Crystal	Space group	Case	Method	Remark	Result
monoclinic ordered Sc0.125Al0.875N	Cm	La(Sc) center, chemically ordered alloy, growth conditions giving the lowest formation energy, Δμ(La) = -0.42 eV, Δμ(Sc) = -1.7 eV with respect to elemental La and Sc	r2SCAN with HSE06 band edges + a polaron self-interaction correction	the host itself is unstable; the chemical potentials are unsure; not checked against measurements	formation energy at the VBM for charge state +1 1.01 eV
2H-molybdenum(IV) selenide	-	S(Se) center, best-case growth conditions for incorporation, μ_S = -0.36 eV and μ_Se = 0 eV with the elemental standard states as zero	r2SCAN+rVV10 with HSE06 band edges	not checked against measurements	formation energy at the VBM for charge state 0 0.01 eV; defect formation energy E^f for a mid-gap Fermi level 0.01 eV
monoclinic tungstia	P2_1/c	Zr(W) center, best-case growth conditions for incorporation, μ_Zr = -9.04 eV and μ_W = -5.96 eV with the elemental standard states as zero	r2SCAN with HSE06 band edges	not checked against measurements	formation energy at the VBM for charge state +2 1.67 eV; formation energy at the VBM for charge state +1 2.43 eV; formation energy at the VBM for charge state -1 4.97 eV; formation energy at the VBM for charge state -2 5.96 eV; defect formation energy E^f for a mid-gap Fermi level 2.85 eV
triclinic ordered Hf0.5Zr0.5O2	P-1	Cu(Zr) center, chemically ordered alloy, growth conditions giving the lowest formation energy, Δμ(Cu) = -0.47 eV, Δμ(Zr) = -9.04 eV with respect to elemental Cu and Zr	r2SCAN with HSE06 band edges	not checked against measurements	formation energy at the VBM for charge state -3 10.51 eV; defect formation energy E^f for a mid-gap Fermi level 1.08 eV
ZnInGaO4	R3m	interstitial Na, in the growth that favours it most, with chemical potentials relative to the elements of -1.35 eV for Na	r2SCAN with HSE06 band edges + a hydrogenic model with r2SCAN's band mass	a lower state may be missing; not checked against measurements	formation energy at the VBM for charge state 0 1.95 eV
cubic yttrium sesquioxide	-	Ce(Y) center, site 8a, first shell 6 × O at 2.28 Å on average, in the dopant's best-case growth limit, with Ce at 0 eV and Y at -0.51 eV versus their elemental reference phases	r2SCAN with HSE06 band edges	not checked against measurements	formation energy at the VBM for charge state +1 -3.29 eV; formation energy at the VBM for charge state 0 0.14 eV; formation energy at the VBM for charge state -1 5.48 eV; defect formation energy E^f for a mid-gap Fermi level -0.46 eV
diamond-cubic germanium	Fd-3m	C(i) center, growth conditions chosen to minimise the dopant's formation energy, C chemical potential 0 eV referenced to the element	r2SCAN with HSE06 band edges	an unsure finite-size correction; a lower state may be missing; the defect may not keep this charge in a larger cell; not checked against measurements	formation energy at the VBM for charge state +2 5.43 eV
orthorhombic GeAsSe	Pnna	Na(i) center, growth conditions chosen to minimise the dopant's formation energy, Na chemical potential -1.97 eV referenced to the element	r2SCAN+rVV10 with HSE06 band edges	a lower state may be missing; not checked against measurements	formation energy at the VBM for charge state +1 -0.39 eV; defect formation energy E^f for a mid-gap Fermi level 0.75 eV
2H-tungsten(IV) sulfide	-	B(S) center, using elemental reference phases for the atomic chemical potentials	HSE06	not converged with the cell's size; not checked against measurements	formation energy at the VBM for charge state 0 4.16 eV
zinc-blende InAs	F-43m	Al on In's site, in the growth that favours it most, with chemical potentials relative to the elements of -0.49 eV for Al and 0 eV for In	r2SCAN+rVV10 with HSE06 band edges	not checked against measurements	formation energy at the VBM for charge state 0 0.09 eV; defect formation energy E^f for a mid-gap Fermi level 0.09 eV
wurtzite indium mononitride	-	Sn(In) center, growth conditions Δμ_Sn = 0 eV and Δμ_In = 0 eV, measured from the elemental solids or gases	r2SCAN with HSE06 band edges	an unsure finite-size correction; not checked against measurements	formation energy at the VBM for charge state +1 -1.44 eV; defect formation energy E^f for a mid-gap Fermi level -1.10 eV
cubic Sc2O3	Ia-3	Zr on Sc's site, on the 8a site with 6 O neighbours at a mean 2.12 Å, in the growth that favours it most, with chemical potentials relative to the elements of -0.41 eV for Zr and -1.53 eV for Sc	r2SCAN with HSE06 band edges	not checked against measurements	formation energy at the VBM for charge state +1 -4.18 eV; formation energy at the VBM for charge state -1 5.84 eV; defect formation energy E^f for a mid-gap Fermi level -1.34 eV